## Al2NbO5 (P2)
r2SCAN results
enthalpy of formation: -3.07 eV atom⁻¹

## PbHfF8 (I-4m2)
r2SCAN results
remark: the crystal is unstable
energy required to liberate one F2 molecule: 1.63 eV per molecule